CaMg5La2 in I4/mmm, (100) surface, 12.4 Å film / HSE06 hybrid DFT / electronic density of states near the Fermi level (within about 0.2 eV): 0.711 states/eV per atom
ScSe<sub>2</sub>Y in P-3m1, trigonal / DFT (PBEsol) / electronic density of states near the Fermi level (within about 0.2 eV): 0.680 states/eV per atom / avg. Fermi velocity v<sub>F</sub>: 3.687 10⁵ m/s / Hill shear modulus: 49.16 GPa / VRH Young's modulus: 124.1 GPa / C<sub>11</sub>: 129.0 GPa / C<sub>12</sub>: 48.26 GPa
ruthenium diboride (RuB<sub>2</sub>) in Pmmn, orthorhombic, (110)-oriented surface, 7.3 Å film / DFT (PBEsol) / electronic density of states near the Fermi level (within about 0.2 eV): 0.341 states/eV per atom
CaHgSn, (10-10) film, about 8 Å thick, with Au for the outermost Hg / r2SCAN meta-GGA / electronic density of states near the Fermi level (within about 0.2 eV): 0.468 states/eV per atom
Pd2Au3CuSn6 in C2/m, (110) surface, 12.3 Å film / r²SCAN+SOC / electronic density of states near the Fermi level (within about 0.2 eV): 0.434 states/eV per atom
MgRh5Zn4 in P4/mmm, (110) surface, 4.2 Å film / BLYP / electronic density of states near the Fermi level (within about 0.2 eV): 1.477 states/eV per atom
CoRh<sub>5</sub> (10-10) surface in P-3m1, trigonal, 4.6 Å film / HSE06 hybrid DFT / electronic density of states near the Fermi level (within about 0.2 eV): 0.487 states/eV per atom / spin polarization P close to the Fermi level: -46.88 % / maximum local spin moment: 2.377 μB
Al<sub>5</sub>Si (10-10) surface in P-62m, hexagonal, 12.7 Å film / r²SCAN+rVV10 (remark: doubtful) / electronic density of states near the Fermi level (within about 0.2 eV): 0.398 states/eV per atom
YRh4Ge2 in P42/mnm, (001) surface, 7.7 Å film / HSE06 hybrid DFT / electronic density of states near the Fermi level (within about 0.2 eV): 0.618 states/eV per atom
SrRu2Ge2 in I4/mmm, (100) surface, 6.4 Å film / DFT (PBEsol) / electronic density of states near the Fermi level (within about 0.2 eV): 0.720 states/eV per atom
CGaTi<sub>2</sub> (11-20) surface in R-3m, rhombohedral, 7.6 Å film / DFT (PBEsol) / electronic density of states near the Fermi level (within about 0.2 eV): 0.750 states/eV per atom
Ta5Fe in P4/mmm, (101) surface, 9.1 Å film / r²SCAN+rVV10 / electronic density of states near the Fermi level (within about 0.2 eV): 0.800 states/eV per atom / spin polarization P close to the Fermi level: -7.80 % / maximum local spin moment: 1.878 μB